First-principles data

At the HSE06 on r2SCAN+rVV10 geometries level, a free-standing (001) film of 6 cation layers cut from polar orthorhombic (Pca21) ZrO2 (polar axis c, in-plane lattice relaxed, with areas as cut, with 1 × (OH⁻ added on the positive face and H⁺ added on the negative face) per 27 Å² cell) (remark: this method missed its lab check; sensitive to the arrangement of H; the k-mesh can miss a band edge) shows an ionization energy from the bulk VBM at the positive polar surface of 7.45 eV and an ionization energy from the bulk VBM at the negative polar surface of 7.40 eV.

According to HSE06 on r2SCAN+rVV10 geometries, a slab model of the tetragonal Hf₀.₅Zr₀.₅O₂ (001) surface (P42/nmc, free-standing, 6 cation layers) (indexed on a 3.6 × 3.6 × 5.2 Å cell, Hf and Zr in alternate planes, at +3% biaxial strain, bare, held to its symmetry) (remark: this method missed its lab check; keeps its phase only while its symmetry is held; the k-mesh can miss a band edge) has an IE from the bulk valence band edge (two-face mean) of 8.52 eV.

According to r2SCAN+rVV10, an unsupported (111) nanosheet comprising 3 cationic layers of orthorhombic Pca21-HfO₂ (P_s along c, 1×2 surface mesh, O²⁻ added to and removed from the positive and negative faces respectively, 1 each per 90 Å² cell) (remark: the same calculation in HSE06 missed its lab check; the k-mesh can miss a band edge) has an ionization energy from the bulk VBM at the positive polar surface of 7.49 eV and an ionization energy from the bulk VBM at the negative polar surface of 7.28 eV.

At the HSE06 on r2SCAN+rVV10 geometries level, a (101̄0)-cut slab of B4 (wurtzite, P63mc) GaN with 2 cationic layers and vacuum on both sides (zero adsorbate coverage) (remark: not checked against measurements; the film left that phase as it relaxed, and what it became depends on the search; the k-mesh can miss a band edge) shows an energy from the valence band maximum to the vacuum level (average of both surfaces) of 6.41 eV, an electron affinity χ (two-surface average) of 3.02 eV and a calculated energy gap (counting any surface states) of 3.39 eV.

According to one-shot HSE06 on r2SCAN+rVV10 orbitals and geometries, a free-standing brookite TiO₂(001) slab with 6 cation layers (indexing cell 9.2 Å × 5.4 Å × 5.1 Å, H₂O uptake of 7 per 50 Å² per side) (remark: this method missed its lab check; some molecules are loosely bound and turn easily; sensitive to the arrangement of H; the k-mesh can miss a band edge) has an IE from the bulk valence band edge (two-face mean) of 7.54 eV.